- Zn5Al4 (I4/mmm): r2SCAN width of the hyperbolic frequency range 0.00 eV, ⟨ε2^inter⟩ (800–2500 nm) 23